Calculated properties

According to PBEsol + Landauer transport, S at the Σ9 symmetric tilt GB in fcc Ir with boundary plane (114) and tilt axis [1-10] (interstitial, 3.19 solute atoms per nm²) (remark: the same calculation in r2SCAN missed its lab check on pure metals' clean boundaries; a lower structure may exist; the solute changed the boundary's structure; may not be converged) has a solute-induced increase in specific grain boundary resistance of 0.131 fΩ m², a resistance–area product (RA) of 0.674 fΩ m², a ⟨R⟩, average electron reflection probability of 58.2 % and an areal Landauer conductance of 0.8633 ×10¹⁵ S/m².

According to r2SCAN + Landauer transport, Sn at the Σ5 (210)[001] symmetric tilt grain boundary in bcc W (substituting for W, 1.11 solute atoms per nm²) (remark: this method missed its lab check on pure metals' clean boundaries; may not be converged) has a solute-induced increase in specific grain boundary resistance of 0.060 fΩ m², a resistance–area product (RA) of 1.47 fΩ m², a ⟨R⟩, average electron reflection probability of 55.7 % and an areal Landauer conductance of 0.3782 ×10¹⁵ S/m².